First-principles data

B20 NiSi (P213)
functional: TPSS
remark: doubtful: the average over energy may be far from the value at the Fermi level itself, and can even change the other way
density of states within about 0.2 eV of the Fermi level: 0.328 states/eV per atom

Ag2BiGaTe4 (I-4)
functional: DFT (LDA)
hole mass (harmonic mean over directions): 0.442 m_e
elastic constant C11: 59.50 GPa
elastic constant C12: 48.26 GPa
elastic constant C13: 48.02 GPa
elastic constant C33: 63.04 GPa